At the GGA-PBE level, 15R-zinc(II) sulfide (11-20) (5.8 Å thick) shows an ionization energy of 6.15 eV. Measurements on ZnS (phase not stated) find an ionisation energy of 7.5 eV (photothreshold).
According to r²SCAN, a sheet of AsPTe3 [C2/m] (1 layer) has an ionization energy of 4.61 eV.
According to WC, ordered NbAs0.5P0.5 (010) [Pc] (14.3 Å thick) has an ionization energy of 3.91 eV.
According to GGA-PBE, GaAlSbBi (11-20) [R3m] (4.5 Å thick) has an ionization energy of 4.72 eV.